Ta2NbPd2 in I4/mmm, tetragonal, wavelength: 633, thickness: 10 by r2SCAN -> lowest principal plasma energy 3.88 eV, lowest plasmon energy 12.85 eV, photon-energy span of the optically clear window above the lowest-lying plasmon mode 0.00 eV, R at 633 nm 54 %, quasi-static Q_LSPR (−ε1/ε2) at 633 nm 0.00, L* value 77
AgSb5Te4 in R-3m, rhombohedral by r²SCAN+rVV10 -> lowest principal plasma energy 4.33 eV, avg. imaginary dielectric constant from band-to-band transitions (800–2500 nm) 89.9